Simulation summary

Task: estimate the HSE06 result for a neutral V_O center (4-fold site) in O8 Rb1 S2 Sc1 (space group #147) (36 atoms/cell) (remark: doubtful: the cells may differ in a second way, such as a distortion that only some of them made, so their differences needn't come from the stated change).
Answer: mean outward relaxation of the nearest neighbours around the defect -0.074 angstrom and largest host-atom relaxation distance 0.255 angstrom

Task: estimate the HSE06 result for a neutral V_O center (next to 1 Fe and 3 Ti) in Fe1 O5 Ti2 (space group #2) (32 atoms/cell).
Answer: mean outward relaxation of the nearest neighbours around the defect 0.053 angstrom and largest host-atom relaxation distance 0.142 angstrom

Task: estimate the r²SCAN result for a neutral V_Al center (next to 6 Al, 3 W and 3 Zr) in Al2 C4 W3 Zr3 (space group #156) (48 atoms/cell).
Answer: mean outward relaxation of the nearest neighbours around the defect -0.008 angstrom and largest host-atom relaxation distance 0.049 angstrom

Q: What does r²SCAN give for a neutral V_Ga center in B1 Ga2 La1 Ru2 (space group #123) (24 atoms/cell)?
A: The mean outward relaxation of the nearest neighbours around the defect is 0.063 angstrom and the largest host-atom relaxation distance is 0.083 angstrom.

Task: estimate the r²SCAN result for a neutral Te_Cl center in vacancy-ordered double perovskite Cs2TeCl6 (36 atoms/cell).
Answer: mean outward relaxation of the nearest neighbours around the defect -0.144 angstrom and largest host-atom relaxation distance 0.172 angstrom

Task: estimate the r²SCAN result for a neutral Ir_As center in As1 Ir1 Te1 (space group #198) (48 atoms/cell).
Answer: mean outward relaxation of the nearest neighbours around the defect -0.002 angstrom and largest host-atom relaxation distance 0.119 angstrom

Q: What does r²SCAN give for a neutral V_Ca center in Ca1 Mo1 N4 Sr2 (space group #31) (32 atoms/cell)?
A: The mean outward relaxation of the nearest neighbours around the defect is 0.249 angstrom and the largest host-atom relaxation distance is 0.472 angstrom.

Task: estimate the r²SCAN result for a neutral Ba vacancy (site 2 of 2) in Ba3YFe2O9 (space group P-3m1) (30-atom cell).
Answer: mean outward relaxation of the nearest neighbours around the defect 0.033 angstrom and largest host-atom relaxation distance 0.124 angstrom